DFT results

formula, space group, system, method, remark, highest Γ-point phonon frequency [cm-1]
HgZn3S2Se2, Pm, uniaxial strain ∥ [100]: +3%, DFT-PBEsol, without LO-TO splitting, 312
Cs3CuF6, P-1, 2 GPa, DFT-r2SCAN, without LO-TO splitting, 513
In4GaPAs4, Imm2, -, PET-OMat-S (machine-learned potential), without LO-TO splitting, 298
ICl3, P-1, -, PBEsol+D3, without LO-TO splitting, 333